1. BaSbF$_{5}$ (Pbcm, no. 57): G0W0 with the Bethe-Salpeter equation (from r²SCAN) (remark: estimated for the indirect exciton, with the direct one at 7.00 eV) calculated optical gap E$_{opt}$ from G_0W_0 plus the Bethe-Salpeter equation 6.76 eV